DFT results

Task: estimate the DFT-PBEsol result for neutral v(Zn) in MgCd₂ZnS₄ (P3m1, no. 156) (32-site supercell).
Answer: theoretical widest gap near the Fermi level 1.666 eV and theoretical gap between filled and empty levels 0.000 eV